- Ac2AsP [R-3m, #166]: r2SCAN+rVV10 calculated electronic band gap 0.29 eV
- Rb4Ag2H3I4F5(1-10) surface [P1, #1]: r2SCAN+rVV10 (remark: perhaps lowered by a distortion) surface energy σ 0.29 J/m2
- Ba9Ge3N10 [P6_3/m, #176], compare: mixture: RPBE RPBE equilibrium volume 23.47 Å3/atom, RPBE formation energy -0.342 eV atom⁻¹
- NaTa6Nb2Ge8Sb8 [P4/nmm, #129]: r2SCAN+rVV10 calculated electronic band gap 0.00 eV
- Zn2P2O7 [C2/c, #15]: r2SCAN meta-GGA B_0 81 GPa
- Ti2ON2 [P1], (111) surface: r2SCAN meta-GGA surface energy σ 1.23 J/m2
- orthorhombic InVO4: an optimally tuned hybrid (PBE-based, with a spin-orbit correction) calculated difference between the minimum direct gap and the fundamental gap with the optimally tuned hybrid functional 0.00 eV
- Ni2ZnGe3(10-14) surface [R-3m, #166], spin-paired calculation: r2SCAN meta-GGA work function φ 4.69 eV
- Ba12Zn12ZrSnS28 [I4/m]: HSEsol E_form -1.61 eV atom⁻¹
- ThTe [I4_1md, #109]: r2SCAN+rVV10 crystallographic density D_x 9.39 g/cc, energy above the lowest-energy combination of other phases 64 meV per atom, E_coh 5.64 eV atom⁻¹, density of states at the Fermi level 0.27 per eV per atom [experimental value: ThTe (CsCl type, Pm-3m): density 10.63 g/cm³ (X-ray density)]
- Fe6GeTe3 [P63/m]: r2SCAN meta-GGA atomic volume 18.5 Å3/atom
- BaCaMgP2 [Cmc21], start: r²SCAN, carriers: electrons: G0W0 from r2SCAN G0W0 electron effective mass along the lightest direction 0.20 m_e, G₀W₀ conduction-band effective mass in the heavy-mass direction 1.15 m_e, assured electron density-of-states effective mass (G0W0) 0.55 m_e, electron complexity factor (G0W0) 1.5, assured N_v*K* for electrons from one-shot GW 1.5
- HfZr2Ge(310) surface [P4_2/n, #86]: DFT (PBEsol) work function φ 3.58 eV
- Li2BeZnGa2As4 [P-4m2, #115]: r2SCAN+rVV10 magnetic moment 0.00 Bohr magnetons per atom
- InAsS4 [I-4, #82]: HSE06 hybrid DFT calculated minimum direct band gap 3.31 eV, calculated E_g (with SOC) 2.93 eV
- Li4Sr4Ga3AlN8 [Pm]: r2SCAN meta-GGA E_form -0.85 eV atom⁻¹
- Sr2PtGeO6 [R-3, #148]: HSE06 hybrid DFT calculated minimum direct band gap 1.81 eV, calculated E_g (with SOC) 1.91 eV
- monoclinic BiScO3, neutral Bi vacancy defect, Bi-rich conditions: r2SCAN meta-GGA formation energy 5.99 eV
- HfMo7 [Im-3m], (411) surface: r2SCAN meta-GGA surface energy σ 3.19 J/m2
- Ac3SbP2 [Immm]: HSE06 hybrid DFT calculated minimum direct band gap 0.52 eV, calculated E_g (with SOC) 0.00 eV
- Ta2NbCo3Si3 [Pnma], (101) surface, no spin: r2SCAN meta-GGA surface energy σ 2.98 J/m2
- Rb3Nd3SeS5 [P63]: r2SCAN meta-GGA (remark: 4f moments left out) magnetic moment 0.00 Bohr magnetons per atom
- Sc6Zr3Ti7N16 [R-3m], no spin: r2SCAN meta-GGA atomic volume 10.6 Å3/atom
- CaPbCdF6 [P-3m1]: r2SCAN+rVV10 atomic volume 14.3 Å3/atom